First-principles data

compound, symmetry, functional, result
NbCsF6, Fm-3m, HSE06 hybrid DFT, computed band-gap energy 7.8 eV
TiPtS2, R-3m, r2SCAN meta-GGA, bulk elastic modulus 106 GPa